| compound | space group | case | method | remark | result |
|---|---|---|---|---|---|
| decomposition of adsorbed CCCCC to adsorbed CCCC and adsorbed atomic carbon on Al/Sc-terminated Al3Sc(111) | - | - | r2SCAN+rVV10//rev-vdW-DF2 | not checked against measurements; an adsorbed atom has sunk below the surface | ΔE_rxn (species adsorbed separately) -0.07 eV |
| missing O atom near the interface of amorphous HfO2 with amorphous SiO2 | - | 5.4 Å into the amorphous SiO2 from interface 1, total charge 0, reaction: Si-Si + H2 → Si-H + H-Si | HSE06 + transition-state theory with a kT/h prefactor | one path at one site in one model; the products have a lower arrangement; not checked against measurements | log10(k_reverse [s⁻¹]) at 125 °C, incl. ZPE -8.5; log10(k_reverse [s⁻¹]) at 400 °C, incl. ZPE 0.5 |
| t-HfO2:Cd (P42/nmc) with 9.38% Cd on the cation sublattice and 4.69% charge-compensating V_O on the O sublattice | - | unstressed, disorder represented by a single Hf29Cd3O61 quasirandom cell | LDA | the same calculation in r2SCAN+rVV10 missed its lab check; the tetragonal cell is distorted, and is tetragonal only on average; linear only in small fields | mean static dielectric constant at fixed strain 27.9; lowest principal static κ at fixed strain 23.7; median principal value of the static relative permittivity tensor, constant strain 27.9; greatest principal value of the static relative permittivity tensor at zero strain change 32.0 |
| gaseous TiF | - | name: titanium monofluoride | B2GP-PLYP-D3(BJ)//ωB97X-D3(BJ) | - | vertical ionisation energy (VIE) 6.93 eV |
| amorphous Ga2O3 (a-Ga2O3) | - | O atom (neighbours Ga at 1.87 Å (which has 5 O), Ga at 1.88 Å (4 O), Ga at 1.94 Å (5 O); 2.79 Å from the defect) at an O vacancy holding one H (charge +1; as H on metal; the missing O was bonded to 3 Ga; nearest metals Ga at 1.8 Å, Ga at 2.0 Å, Ga at 2.3 Å, Ga at 3.1 Å and Ga at 3.2 Å) | LAK ΔSCF on r2SCAN geometries | not checked against measurements; a learned potential made the glass; without the cell's charged background, about 0.2 eV higher per unit of positive charge | O 1s binding energy relative to the average for oxygen in the defect-free film 0.53 eV |
| Mo | Im-3m | boron atoms inserted at random interstitial positions, concentration of 12.0 per 100 host sites | GGA-PBEsol | - | electronic density of states at the Fermi energy, N(EF) 0.68 states/(eV atom) |
| gas-phase dissociative ionization e⁻ + SnH3(NHMe) → SnH2(NHMe)⁺ + H + 2 e⁻ | - | - | PBE0-D3(BJ)//ωB97X-D3(BJ) | not checked against measurements | 0 K thermochemical threshold energy 9.66 eV |
| OH-terminated amorphous HfO2 (6.7 OH nm⁻²) | - | full inhibitor layer of phenylphosphonic acid (bound by PhPO3H2 + OH* → PC6H5O3* + H* + H2O), inhibitor coverage 3.3 nm⁻² (molecules), 1.19 nm² cell | r2SCAN+rVV10 | one patch of a glass that a learned potential made; some protons have moved; the first product reacted further | covered area fraction (van der Waals spheres) 0.89; diameter of the largest gap in the layer 1.7 Å; mean top-atom height of the adsorbed molecules above the surface 5.3 Å |
| decomposition of chemisorbed or physisorbed AlFI2 to surface-bound AlI2 and F on Al/Ni-terminated NiAl(110) | - | - | rev-vdW-DF2 | this method puts whole depositions too far uphill; a bond is so stretched that an adsorbate may be little more than its pieces | ΔE_rxn (species adsorbed separately) 0.80 eV |
| HF adsorbed on a free monolayer of h-BN | - | coverage 0.74 per nm², intact | r2SCAN+rVV10 | - | deformation energy of the substrate 0.02 eV; molecular deformation energy on adsorption 0.02 eV; E_int between the deformed adsorbate and surface -0.26 eV; nonlocal vdW term of the adsorption energy -0.05 eV; ΔZPE of adsorption 0.06 eV; highest-frequency harmonic mode of the adsorbate 3727 cm^-1 |
| reaction Si3H8* → SiH3SiH2SiH2* + H* on Ru/Si-terminated CsCl-type RuSi(110) | - | - | harmonic transition-state theory on RPBE//rev-vdW-DF2 | the surface itself rearranges; it probably has a faster way to split | log₁₀ of the surface reaction probability per collision from the gas phase at 300 °C 0.0 |
| Si(NH2)2F-NHSiH3 + H2O reaction in aqueous solution (Si–N cleavage, silicon nitride cluster model) | - | microsolvated by 2 additional waters, in pure water, associative channel | LC-ωPBE-D3(BJ)/SMD//B3LYP-D4 | this method missed its lab check; in ωB97M-V/SMD it lies below a neighboring minimum, so is no barrier from that side | G(TS3, H transfer) − G(isolated reactants) at 25 °C 24.5 kJ mol⁻¹; TS4 Gibbs energy ΔG referenced to the separate reactants at 25 °C (transfer of hydrogen) 22.8 kJ mol⁻¹ |